{"formula": "AgCu2AlS4", "sg": "I-42m", "case": "Cd substituting for Al, 1 in 4", "xc": "r2SCAN meta-GGA", "energy of substitution [eV]": 2.4}
{"formula": "Ti3SnO8", "sg": "P2", "case": "Cl substituting for O (site 2 of 4), 1 in 32", "xc": "HSE06 hybrid DFT", "energy of substitution [eV]": 4.1}
{"formula": "Ag2CdSiS2Se2", "sg": "C2", "case": "As substituting for Se, 1 in 8", "xc": "HSE06 hybrid DFT", "remark": "doubtful: it includes the strain energy of another functional's geometry", "energy of substitution [eV]": 1.8}
{"formula": "MnFe3", "sg": "P63/mmc, hexagonal", "case": "Cr-on-Fe substitution (Cr_Fe), sublattice concentration 1/18", "xc": "DFT (PBEsol)", "energy of substitution [eV]": 0.4}
{"formula": "FrNa2SbS4", "sg": "I-42m", "case": "Sn substituting for Sb, 1 in 4", "xc": "DFT-LDA", "remark": "doubtful: it includes the strain energy of another functional's geometry", "energy of substitution [eV]": 0.5}
{"formula": "HfNiAl5", "sg": "P4/mmm, tetragonal", "case": "Ti-on-Hf substitution (Ti_Hf), sublattice concentration 1/4", "xc": "r²SCAN-L", "remark": "doubtful: it includes the strain energy of another functional's geometry", "energy of substitution [eV]": 0.0}
{"formula": "chalcopyrite CuInS2", "sg": "I-42d", "case": "Ir substituting for Cu, 1 in 8", "xc": "DFT (PBEsol)", "energy of substitution [eV]": 2.6}
{"formula": "Hf3Pd4Bi2Sb2", "sg": "Fmm2", "case": "Sc substituting for Hf (site 2 of 2), 1 in 9", "xc": "r²SCAN+D3(BJ)-ATM", "remark": "doubtful: it includes the strain energy of another functional's geometry", "energy of substitution [eV]": -0.7}
{"formula": "LaYCu2O2Te2", "sg": "P4mm, tetragonal", "case": "As-on-Te substitution (As_Te) (site 1 of 2), sublattice concentration 1/8", "xc": "PET-OMAD-S (machine-learned potential)", "energy of substitution [eV]": 0.5}
{"formula": "SrRuRhP2", "sg": "I-4m2, tetragonal", "case": "Hf-on-Sr substitution (Hf_Sr), sublattice concentration 1/5", "xc": "SOGGA", "remark": "doubtful: it includes the strain energy of another functional's geometry", "energy of substitution [eV]": 1.8}
{"formula": "CaMgLaAg", "sg": "P4mm", "case": "In substituting for Mg, 1 in 8", "xc": "r2SCAN meta-GGA", "energy of substitution [eV]": -1.1}
{"formula": "hexagonal β-CuCNS", "case": "Nb-on-Cu substitution (Nb_Cu), sublattice concentration 1/8", "xc": "DFT (PBEsol)", "energy of substitution [eV]": 2.5}
{"formula": "NbSi4C5", "sg": "I-4m2", "case": "B substituting for C (site 2 of 3), 1 in 25", "xc": "r²SCAN+SOC", "remark": "doubtful: it includes the strain energy of another functional's geometry", "energy of substitution [eV]": 1.4}
{"formula": "BaNi2Ge", "sg": "P63/mmc, hexagonal", "case": "Sn-on-Ge substitution (Sn_Ge), sublattice concentration 1/8", "xc": "PET-OMAD-S (machine-learned potential)", "energy of substitution [eV]": 0.4}
{"formula": "NiC4N6", "sg": "P42/mnm, tetragonal", "case": "Ga-on-Ni substitution (Ga_Ni), sublattice concentration 1/4", "xc": "MACE-MPA-0 (machine-learned potential)", "remark": "doubtful: it relaxed to a cell whose proportions differ from the given one's by over 8%", "energy of substitution [eV]": -1.6}
{"formula": "Ca2MgAg3", "sg": "P-3m1, trigonal", "case": "Hf-on-Ca substitution (Hf_Ca) (site 2 of 3), sublattice concentration 1/12", "xc": "HSE06 hybrid DFT", "energy of substitution [eV]": 1.0}
{"formula": "WSi7C8", "sg": "Pm, monoclinic", "case": "N-on-C substitution (N_C) (site 2 of 8), sublattice concentration 1/16", "xc": "r²SCAN+SOC", "remark": "doubtful: it includes the strain energy of another functional's geometry", "energy of substitution [eV]": -0.3}
{"formula": "scrutinyite (PbO2)", "case": "Cl-on-O substitution (Cl_O), sublattice concentration 1/16", "xc": "GAM", "energy of substitution [eV]": 0.6}
{"formula": "wurtz-stannite Ag2CdSiS4", "case": "Ga-on-Si substitution (Ga_Si), sublattice concentration 1/4", "xc": "r2SCAN meta-GGA", "energy of substitution [eV]": 0.9}
{"formula": "fergusonite LaNbO4", "sg": "C2/c, monoclinic", "case": "Se-on-O substitution (Se_O) (site 2 of 2), sublattice concentration 1/16", "xc": "r2SCAN meta-GGA", "remark": "doubtful: it includes the strain energy of another functional's geometry", "energy of substitution [eV]": 4.7}
{"formula": "HgCN2", "sg": "P21/c, monoclinic", "case": "Bi-on-Hg substitution (Bi_Hg), sublattice concentration 1/8", "xc": "rVV10", "remark": "doubtful", "energy of substitution [eV]": -0.2}
{"formula": "La3Ir8In", "sg": "R3m, rhombohedral", "case": "Ga-on-In substitution (Ga_In), sublattice concentration 1/4", "xc": "r2SCAN meta-GGA", "energy of substitution [eV]": 0.0}
{"formula": "Ca2MgS3", "sg": "P-3m1, trigonal", "case": "Sb-on-Mg substitution (Sb_Mg), sublattice concentration 1/4", "xc": "HSE06 hybrid DFT", "remark": "doubtful: it includes the strain energy of another functional's geometry", "energy of substitution [eV]": 4.8}
{"formula": "Zr10Si7", "sg": "P-31m, trigonal", "case": "Ga-on-Si substitution (Ga_Si) (6-fold site), sublattice concentration 1/21", "xc": "HSE06 hybrid DFT", "energy of substitution [eV]": 1.1}